First-principles data

| Formula | Space group | System | Theory | Remark | Result |
|---|---|---|---|---|---|
| monoclinic Cs₂MnTe₂ | C2/c | Fe incorporated on the Mn sublattice, 1 in 6 | PBE | doubtful | computed maximum bandgap in the neighbourhood of the Fermi energy 0.893 eV |
| monoclinic PdTa₂S₂Se₄ | Cm | 2D form, 2 layers | PBE+D3(BJ) | - | cleavage energy 0.55 J/m² |
| PdCo2 | P-3m1 | (10-10) surface, 11.4 Å film | PBE | - | surface energy σ 1.85 J/m² |
| orthorhombic ordered Na₀.₅Li₀.₅AgCl₂ | Pmm2 | - | PBEsol | - | mass per unit volume 4.049 g/cm^3; ⟨d_NN⟩ 2.670 Å; lattice constant a 3.856 Å; unit-cell parameter b 5.394 Å; unit-cell parameter c 7.639 Å; average bond length from Na to its 6 closest atoms 2.724 Å |